{"compound": "MgHfZrCu", "space_group": "P4mm", "method": "r²SCAN", "mean Mg Bader volume [Å^3]": 9.6, "mean Hf Bader volume [Å^3]": 18.7, "mean Zr Bader volume [Å^3]": 25.1, "mean Cu Bader volume [Å^3]": 24.1}
{"compound": "monoclinic PbZrGeO₅", "space_group": "C2/c", "method": "r²SCAN", "mean Pb Bader volume [Å^3]": 21.6, "mean Zr Bader volume [Å^3]": 10.1, "mean Ge Bader volume [Å^3]": 8.0, "mean O Bader volume [Å^3]": 15.1}
{"compound": "rhombohedral SrPtZn₂", "space_group": "R-3m", "method": "r²SCAN", "mean Sr Bader volume [Å^3]": 20.8, "mean Pt Bader volume [Å^3]": 30.8, "mean Zn Bader volume [Å^3]": 18.1}
{"compound": "tetragonal CoRh₄Zn₂Sn", "space_group": "P4/mmm", "method": "r²SCAN", "mean Co Bader volume [Å^3]": 10.8, "mean Rh Bader volume [Å^3]": 16.4, "mean Zn Bader volume [Å^3]": 10.6, "mean Sn Bader volume [Å^3]": 14.2}